Crystal & Space group & System & Functional & Remark & Result & measured \\
\hline
Ba2ZrSnO6 & P4/mmm, No. 123 & (001) biaxial strain, ε = +2.4% & PBEsol & doubtful & orientationally averaged effective hole mass (harmonic average) 1.189 m₀ & - \\
ordered Mg0.75Cd0.125Zn0.125O & Cmmm, No. 65 & - & revPBE+D3 & doubtful & orientationally averaged effective hole mass (harmonic average) 0.740 m₀ & - \\
RbAlSiO4 & P63 & - & r2SCAN & doubtful & orientationally averaged effective hole mass (harmonic average) 1.908 m₀ & - \\
SnSi2C3 & Cm, No. 8 & - & PBEsol & - & orientationally averaged effective hole mass (harmonic average) 0.440 m₀ & - \\
BiGe2SbTe5 & P3m1, No. 156 & - & rev-vdW-DF2 & - & orientationally averaged effective hole mass (harmonic average) 0.061 m₀ & - \\
GeSi15 & Amm2 & +1.5% biaxial strain in the (010) plane & revTPSS & - & orientationally averaged effective hole mass (harmonic average) 0.221 m₀ & - \\
ordered Sc0.5In0.5N & R-3m, No. 166 & - & PBE & - & orientationally averaged effective hole mass (harmonic average) 0.422 m₀; G_Hill 100.3 GPa; polycrystalline Young's modulus (Hill) 253.5 GPa; c11 357.0 GPa; c12 103.6 GPa & - \\
MgGe2ZrO5 & P3m1, No. 156 & (0001) biaxial strain, ε = +0.75% & r²SCAN+rVV10 & - & orientationally averaged effective hole mass (harmonic average) 4.161 m₀; E_strained − E_unstrained 1.432 meV per atom; half-trace of the in-plane stress tensor (compression negative) 2.022 GPa & - \\
Sn2GeMgO4 & - & 2D sheet, uniaxial strain εxx = -0.8%, x ∥ shortest lattice vector & PBEsol & - & orientationally averaged effective hole mass (harmonic average) 4.663 m₀; E_strained − E_unstrained 0.159 meV per atom; σ2D (uniaxial, tensile positive) -0.179 N/m & - \\
Si2CO6 & C2 & +2.4% uniaxial strain along [010] & LDA & - & orientationally averaged effective hole mass (harmonic average) 2.622 m₀; E_strained − E_unstrained 1.804 meV per atom; applied uniaxial stress (σ > 0 for tension) 2.755 GPa & - \\
ordered Ba0.5Sr0.5HfO3 & Amm2, No. 38 & - & PBEsol & - & orientationally averaged effective hole mass (harmonic average) 0.871 m₀ & - \\
MgSeO & R3, No. 146 & - & PBE & - & orientationally averaged effective hole mass (harmonic average) 1.113 m₀ & - \\
B3N2P & Cm, No. 8 & uniaxial [010] strain of +1.2% & PBEsol & - & orientationally averaged effective hole mass (harmonic average) 0.541 m₀; E_strained − E_unstrained 1.949 meV per atom; applied uniaxial stress (σ > 0 for tension) 6.876 GPa & - \\
HfSSe & - & 2D sheet, uniaxial strain εxx = +0.8%, x ∥ shortest lattice vector & PBE & - & orientationally averaged effective hole mass (harmonic average) 0.198 m₀; E_strained − E_unstrained 0.581 meV per atom; σ2D (uniaxial, tensile positive) 0.583 N/m & - \\
ordered In0.5Ga0.5AlO3 & R3, No. 146 & uniaxial [0001] strain of +1.2% & PBEsol & - & orientationally averaged effective hole mass (harmonic average) 1.666 m₀; E_strained − E_unstrained 1.091 meV per atom; applied uniaxial stress (σ > 0 for tension) 3.330 GPa & - \\
ordered MoS0.75SeTe0.25 & Pm, No. 6 & - & PBE+D3(BJ) & - & orientationally averaged effective hole mass (harmonic average) 0.932 m₀ & - \\
Cd4ZnTe5 & Cm & -1.5% biaxial strain in the (001) plane, other dimensions held & PBEsol & - & orientationally averaged effective hole mass (harmonic average) 0.158 m₀; E_strained − E_unstrained 4.973 meV per atom; half-trace of the in-plane stress tensor (compression negative) -1.558 GPa & - \\
NaAgBr2 & P3m1, No. 156 & lattice fixed to that of NaAgCl2 & vdW-DF2 & - & orientationally averaged effective hole mass (harmonic average) 1.097 m₀ & - \\
ordered Cd0.2Zn0.8S & R3m, No. 160 & - & PBEsol & - & orientationally averaged effective hole mass (harmonic average) 0.507 m₀ & - \\
zinc-blende gallium mononitride & - & external pressure of 3 GPa & PBEsol & - & orientationally averaged effective hole mass (harmonic average) 0.359 m₀ & GaN (wurtzite, P63mc) at ambient pressure: hole mass 0.8 m_e (approximate) \\
lithium calcium orthosilicate & P3_121, No. 152 & uniaxial [0001] strain of +1.2% & PBEsol & doubtful & orientationally averaged effective hole mass (harmonic average) 4.496 m₀ & - \\
6H-zinc monoselenide & - & - & r2SCAN & - & orientationally averaged effective hole mass (harmonic average) 0.307 m₀ & ZnSe (zincblende, F-43m): hole mass 0.6 m_e \\
WMo3S4Se4 & Cm & +3% uniaxial strain along [001] & PBE+D3(BJ) & - & orientationally averaged effective hole mass (harmonic average) 0.748 m₀; E_strained − E_unstrained 9.560 meV per atom; applied uniaxial stress (σ > 0 for tension) 5.372 GPa & - \\
4H-zinc monosulfide & P6_3mc, No. 186 & - & PBE+D3(BJ) & - & orientationally averaged effective hole mass (harmonic average) 0.392 m₀ & ZnS (phase not stated): hole mass 0.59 m_e \\
CsNbWO6 & Imma, No. 74 & (100) biaxial strain, ε = +4.5% & LDA & - & orientationally averaged effective hole mass (harmonic average) 1.699 m₀ & - \\
Ga4PAs3 & Pc & +3% biaxial strain in the (010) plane & PBEsol & doubtful: the gap is so narrow that the bands may be inverted & orientationally averaged effective hole mass (harmonic average) 0.050 m₀ & - \\
TiGeO4 & Pmmm & +2% uniaxial strain along [100], other dimensions held & WC & - & orientationally averaged effective hole mass (harmonic average) 1.710 m₀ & - \\
MgZnO2 & P3m1 & +1.6% biaxial strain in the (0001) plane & PBE & - & orientationally averaged effective hole mass (harmonic average) 0.925 m₀; E_strained − E_unstrained 3.716 meV per atom; half-trace of the in-plane stress tensor (compression negative) 2.994 GPa & - \\
ordered In0.25Ga0.75Se & Cm, No. 8 & (100) biaxial strain, ε = -1.6% & r²SCAN+D3(BJ) & - & orientationally averaged effective hole mass (harmonic average) 0.322 m₀; E_strained − E_unstrained 4.877 meV per atom; half-trace of the in-plane stress tensor (compression negative) -1.891 GPa & - \\
MgGeSi2O7 & C2 & - & r²SCAN+D3(BJ) & - & orientationally averaged effective hole mass (harmonic average) 2.793 m₀ & - \\
ordered PbZr0.5Ti0.5O3 & P4mm, No. 99 & uniaxial [110] strain of -2% & SCAN & - & orientationally averaged effective hole mass (harmonic average) 0.526 m₀; E_strained − E_unstrained 2.705 meV per atom; applied uniaxial stress (σ > 0 for tension) -3.366 GPa & - \\
scandium orthoniobate & Cmmm, No. 65 & strained +1.2% in shear between [100] and [001] & PBEsol & - & orientationally averaged effective hole mass (harmonic average) 2.063 m₀; E_strained − E_unstrained 0.722 meV per atom; stress in shear 1.513 GPa & - \\